Simulation summary

optB88-vdW//rev-vdW-DF2 run on dissociation of adsorbed CH3CHCHC(CH3)O into adsorbed CH3CCHC(CH3)O and H on the Al/Sc-terminated Al3Sc(111) surface (remark: the same calculation in rev-vdW-DF2 missed its lab check) finished: activation barrier from the adsorbed reactant = 0.93 eV, energy of the transition state relative to the gas-phase reactant = -1.37 eV
RPBE//rev-vdW-DF2 run on dissociation of adsorbed SiI3CH2CHCH2 into adsorbed SiI2CH2CHCH2 and I on the Ni/Si-terminated NiSi(111) surface finished: activation barrier from the adsorbed reactant = 0.67 eV, energy of the transition state relative to the gas-phase reactant = 0.24 eV
r2SCAN+rVV10//rev-vdW-DF2 run on the reaction tmeda* → CH3N(CH2)CH2CH2N(CH3)CH3* + H* on Co/Si-terminated CoSi(100), tmeda: tetramethylethylenediamine (remark: the same calculation in rev-vdW-DF2 missed its lab check; the slab's lower magnetic state isn't used) finished: activation barrier from the adsorbed reactant = 0.77 eV, energy of the transition state relative to the gas-phase reactant = -1.52 eV
optB88-vdW//rev-vdW-DF2 run on Ir(CH2CHCH2)2* dissociation to Ir(CH2CHCH2)(CH2CCH2)* + H* at the (111) surface of iridium (remark: the same calculation in rev-vdW-DF2 missed its lab check; the barrier may be far too high, as the path may not begin at the reactant's lowest pose) finished: activation barrier from the adsorbed reactant = 0.60 eV
rev-vdW-DF2 run on reaction Al(CH3CH(CH2)CH3)2(dmap)* → Al(CH3CH(CH2)CH3)(dmap)* + CH3CH(CH2)CH3* on Al/Ni-terminated NiAl(110), dmap: 1-dimethylamino-2-propoxide (remark: this method missed its lab check) finished: activation barrier from the adsorbed reactant = 0.45 eV, energy of the transition state relative to the gas-phase reactant = -1.38 eV
rev-vdW-DF2 run on Mo(NH3)Br2* dissociation to Mo(NH3)Br* and Br* on the Mo/N termination of β-Mo2N(001) (remark: this method missed its lab check) finished: activation barrier from the adsorbed reactant = 0.53 eV
r2SCAN+rVV10//rev-vdW-DF2 run on reaction Ti(HN(CH3)2)(N(CH3)2)2(NH2)(Cp)* → Ti(N(CH3)2)2(NH2)(Cp)* + HN(CH3)2* on N/Ti-terminated TiN(100) (remark: the same calculation in rev-vdW-DF2 missed its lab check) finished: activation barrier from the adsorbed reactant = 0.06 eV
rev-vdW-DF2 run on the reaction CH3NHCH* → CH3NHC* + H* on Si-terminated CoSi2(111) (remark: this method missed its lab check) finished: activation barrier from the adsorbed reactant = 0.91 eV
r2SCAN+rVV10//rev-vdW-DF2 run on surface reaction AlH(CH3)Br* → AlH(CH3)* + Br* on the Al-terminated γ-TiAl(110) surface (remark: the same calculation in rev-vdW-DF2 missed its lab check; the slab's lower magnetic state isn't used) finished: activation barrier from the adsorbed reactant = 0.18 eV, energy of the transition state relative to the gas-phase reactant = -1.85 eV
rev-vdW-DF2 run on SiH2OH* dissociation to SiHOH* + H* at the (110) surface of molybdenum (remark: this method missed its lab check) finished: activation barrier from the adsorbed reactant = 0.09 eV
r2SCAN+rVV10//rev-vdW-DF2 run on surface reaction SiClF3* → SiClF2* + F* on the Ni-terminated δ-Ni2Si(100) surface (axes b < a < c) (remark: the same calculation in rev-vdW-DF2 missed its lab check; DFT didn't follow the whole path) finished: activation barrier from the adsorbed reactant = 0.89 eV, energy of the transition state relative to the gas-phase reactant = 0.23 eV
RPBE//rev-vdW-DF2 run on HCO* dissociation to CH* + O* at the (111) surface of rhodium finished: activation barrier from the adsorbed reactant = 1.38 eV
optB88-vdW//rev-vdW-DF2 run on conversion of the ring substituent C(CH)(CH3) to C(C)(CH3) in adsorbed cyclo[C(C(CH)(CH3))CCHC(CH3)(O)CHCH], with release of H* onto Ru(10-11) (remark: the same calculation in rev-vdW-DF2 missed its lab check) finished: activation barrier from the adsorbed reactant = 0.64 eV
optB88-vdW//rev-vdW-DF2 run on surface reaction SiCl2N(CH3)2(a) → N(CH3)2(a) + SiCl2(a) on Si-terminated MnP-structured RhSi(011) (axes b < a < c) (remark: the same calculation in rev-vdW-DF2 missed its lab check) finished: activation barrier from the adsorbed reactant = 0.42 eV
r2SCAN+rVV10//rev-vdW-DF2 run on dissociation of adsorbed AlH(CH3)I into Al(CH3)I* and H* on Al-terminated Al3Ti(110) (remark: the same calculation in rev-vdW-DF2 missed its lab check) finished: activation barrier from the adsorbed reactant = 0.39 eV, energy of the transition state relative to the gas-phase reactant = -1.71 eV
optB88-vdW//rev-vdW-DF2 run on reaction NbCp(CO)4* → Nb(cyclo[CCHCHCHCH])(CO)4* + H* on Si-terminated NbSi2(10-12) precovered with 15.6 Nb per nm², simulation cell of 2.05 nm² in the surface plane (remark: the same calculation in rev-vdW-DF2 missed its lab check on clean surfaces' barriers; the surface itself rearranges; it may split as it lands; the barrier may be too high, as the path starts above the reactants' lowest state) finished: activation barrier from the adsorbed reactant = 2.08 eV
optB88-vdW//rev-vdW-DF2 run on CH3CCH* dissociation to CH3CC* + H* at the (111) surface of nickel (remark: the same calculation in rev-vdW-DF2 missed its lab check) finished: activation barrier from the adsorbed reactant = 1.08 eV, energy of the transition state relative to the gas-phase reactant = -1.47 eV
optB88-vdW//rev-vdW-DF2 run on reaction Ti(CH3NCH2)(N(CH3)2)* → Ti(N(CH3)2)* + CH3NCH2* on Si-terminated C54-TiSi2(111) (remark: the same calculation in rev-vdW-DF2 missed its lab check) finished: activation barrier from the adsorbed reactant = 0.68 eV
optB88-vdW//rev-vdW-DF2 run on dissociation of adsorbed AlClF into AlF* and Cl* on Al-terminated Al3Ta(110) (remark: the same calculation in rev-vdW-DF2 missed its lab check) finished: activation barrier from the adsorbed reactant = 0.72 eV
RPBE//rev-vdW-DF2 run on reaction Ru(C6H6)(chd)* → Ru(cyclo[CH2CHCHCHCHCH])(C6H6)* + H* on Al-terminated RuAl(100), chd: 1,3-cyclohexadiene (remark: the barrier may be too low, as DFT didn't follow the whole path; the reactant is unbound in this method, so this means little) finished: activation barrier from the adsorbed reactant = 1.12 eV
RPBE//rev-vdW-DF2 run on the reaction Cu(dmap)2* → Cu(CH3N(CH3)CH2C(CH3)O)(dmap)* + H* on Al-terminated θ-CuAl2(001) precovered with 1.1 dmap per nm², 1.83 nm² cell, dmap: 1-dimethylamino-2-propoxide (remark: the surface itself rearranges) finished: activation barrier from the adsorbed reactant = 1.60 eV, energy of the transition state relative to the gas-phase reactant = -0.12 eV
rev-vdW-DF2 run on scission of chemisorbed RuH2(PF3)3 into adsorbed RuH2(PF3)2 and adsorbed PF3 on CsCl-type RuSi(110) with Ru/Si termination (remark: this method missed its lab check) finished: activation barrier from the adsorbed reactant = 0.68 eV
r2SCAN+rVV10//rev-vdW-DF2 run on reaction C2H6* → 2 CH3* on Si-terminated hexagonal MoSi2(10-11) (remark: the same calculation in rev-vdW-DF2 missed its lab check; only an estimate, as no saddle converged) finished: activation barrier from the adsorbed reactant = 2.38 eV, energy of the transition state relative to the gas-phase reactant = 2.14 eV
optB88-vdW//rev-vdW-DF2 run on reaction Hacac* → acac* + H* on Si-terminated PtSi(011) (axes b < a < c), Hacac: acetylacetone (enol), acac: acetylacetonate (remark: the same calculation in rev-vdW-DF2 missed its lab check) finished: activation barrier from the adsorbed reactant = 1.02 eV, energy of the transition state relative to the gas-phase reactant = -1.04 eV